DFT results

TiGa₄ in Im-3m, no. 229, no spin by r²SCAN → mean atomic volume 21.0 Å³ per atom